| Compound | Space group | Case | Theory | Shear modulus G [GPa] | Elastic modulus [GPa] |
|---|---|---|---|---|---|
| Cr3Pt5 | Cmmm | - | r2SCAN | 111 | 283 |
| LiTiO2 | I41/amd | - | r2SCAN | 126 | 304 |
| InNb | P4/mmm, No. 123 | - | r2SCAN | 40 | 109 |
| NbOZr3 | Pm-3m, No. 221 | - | r2SCAN | 63 | 166 |
| In3Mg2Y | Pmmm, No. 47 | - | PBEsol | 23 | 59 |
| LiMnVF6 | P321 | - | r2SCAN+U | 36 | 95 |
| Cu2GeTe3 | Imm2, No. 44 | - | r2SCAN | 25 | 66 |
| C4MoTa4 | I4/m, No. 87 | - | r2SCAN | 195.5 | 479 |
| LiCaN | Pnma | - | r2SCAN | 43 | 109 |
| Ca3AuSn3 | C2/m | - | r2SCAN | 30 | 76 |
| AlOZr3 | Pm-3m, No. 221 | - | PBEsol | 15 | 42 |
| SiTe | Pnma, No. 62 | - | r2SCAN | 11 | 28 |
| Al2SiZn | P4/mmm, No. 123 | - | r2SCAN+rVV10 | 24 | 67 |
| Co2Ge2Y | I4/mmm, No. 139 | - | r2SCAN | 74 | 185 |
| Sc3ZrN4 | Pm-3m | - | r2SCAN | 177 | 423 |
| CrMg2Nb2O8 | C2/c, No. 15 | - | r2SCAN | 71 | 181 |
| Ca2La | Cmcm, No. 63 | - | r2SCAN | 11 | 29 |
| YCdTl | P-62m | no spin | r2SCAN | 40.8 | 102 |
| ordered Mg0.125Cd0.875Te | F-43m, No. 216 | - | r2SCAN+rVV10 | 13 | 37 |
| Ga8Sb7As | F-43m | - | r2SCAN+rVV10 | 36 | 88 |
| Li4Mn5Ni3O16 | P2/m, No. 10 | - | r2SCAN+U | 62 | 162 |
| BaO8P2Sr2 | R-3m, No. 166 | - | r2SCAN | 44 | 115 |
| Ag4Sc3Zn2 | Cccm, No. 66 | - | r2SCAN+rVV10 | 30 | 81 |
| InNaP2Se6 | Fdd2, No. 43 | - | r2SCAN | 8 | 19 |
| AgIn2AsSe2 | I-4m2 | - | r2SCAN+rVV10 | 16 | 44 |
| In2O5Pb | Pnma, No. 62 | - | r2SCAN | 43 | 116 |
| BaH2O | Pnma, No. 62 | - | r2SCAN | 25 | 62 |
| Al4CoFe | P4/mmm, No. 123 | - | r2SCAN | 110 | 263 |
| TmYO3 | C2 | - | r2SCAN | 70 | 184 |
| ordered AlSb0.5As0.5 | I-42d, No. 122 | - | r2SCAN+rVV10 | 38 | 95 |
| Li2NiO20P4Ti4 | P-1, No. 2 | - | r2SCAN+U | 66 | 167 |
| Ca2VO3 | Immm | - | r2SCAN+U | 89 | 219 |